Simulation summary

A two-dimensional crystal of Zr$_2$PS$_2$ in R$\bar{3}$m (1L nanosheet) was studied in rVV10, where its energy of formation equals -1.47 eV per atom.